formula & symmetry & case & theory & remark & magnetic moment [μB per atom] & lab value \\
\hline
Ta7Fe6 & R-3m & (10-11) surface, 8.4 Å film & GGA-PBEsol & - & 0.63 & - \\
tetragonal Fe1 Ta5 (1 1 0) & P4/mmm, #123 & 9.0-Å-thick slab & GGA-PBEsol & - & 0.08 & - \\
orthorhombic Co3 Fe1 Pd3 (1 0 0) & Imm2, #44 & 6.6-Å-thick slab & HSE & - & 1.51 & - \\
monoclinic Al6 Mo1 Nb1 (0 1 0) & C2/m, #12 & 9.7-Å-thick slab & r²SCAN & - & 0.02 & - \\
PuP & Fm-3m & - & optB88-vdW & - & 2.44 & saturation moment per atom 0.21 μB (NaCl type, extrapolated to 0 K) \\
orthorhombic Nb1 O4 V1 (0 1 0) & Cmm2, #35 & 10.0-Å-thick slab & r²SCAN & - & 0.33 & - \\
trigonal Mn1 Te2 & P-3m1, #164 & two-dimensional (2D) nanosheet, 1-layer & HSE & - & 1.04 & - \\
Pd13Ni2 & P-1 & (100) surface, 9.3 Å film & GGA-PBEsol & - & 0.41 & - \\
monoclinic Cu1 Fe1 Ni2 Ru2 & C2, #5 & - & GGA-PBEsol & not the ground state & 0.26 & - \\
monoclinic Cs1 K3 Ni1 O4 & Cm, #8 & - & HSE & - & 0.22 & - \\
rhombohedral Ag1 Cl6 Li1 Mn1 Pb1 & R3, #146 & - & HISS & - & 0.50 & - \\
Li2NiO2 & P-3m1 & (0001) surface, 4.9 Å film & LDA+U+SOC & - & 0.40 & - \\
CrIr3 & P63/mmc & (0001) surface, 8.5 Å film & GGA-PBEsol & - & 0.11 & - \\
Y2RuFe3 & P63/mmc & (10-10) surface, 4.4 Å film & GGA-PBEsol & - & 1.22 & - \\
cubic Fe1 Mn1 Ti2 (1 1 0) & Fm-3m, #225 & 4.1-Å-thick slab & rev-vdW-DF2+SOC & doubtful & 0.56 & - \\
VCl3 & P-31m & sheet, 1 layer & DFT-LDA & - & 0.50 & - \\
tetragonal Ba1 Fe1 P1 (1 0 1) & P4/nmm, #129 & 10.6-Å-thick slab & BEEF-vdW & - & 0.15 & - \\
triclinic Co2 Cu1 Ni3 Pt1 & P-1, #2 & - & GGA-PBEsol & - & 0.79 & - \\
tetragonal Al4 Mn1 Ru5 (1 1 0) & P4/mmm, #123 & 6.3-Å-thick slab & GGA-PBEsol & - & 0.26 & - \\
Fe1 Ni1 Pt1 & - & slab model of the (100) surface, around 8 Å in thickness, indices relative to the ordered structure's axes, outermost Fe exchanged for Co & HSE & - & 1.35 & - \\
Ni2PtF8 & C2/m & (001) surface, 4.2 Å film & r²SCAN & not the ground state & 0.36 & - \\
orthorhombic Co1 Ni1 Ru2 & Pmmm, #47 & - & DFT-LDA & - & 0.26 & - \\
orthorhombic Fe11 Si1 (0 1 0) & Cmmm, #65 & 5.9-Å-thick slab & HSE & - & 2.57 & - \\
TmCo2B2C & I4/mmm & - & MS0 & - & 0.48 & TmCo2B2C (phase not stated): saturation moment per atom 0.75 μB (0.65 K, at 15 T) \\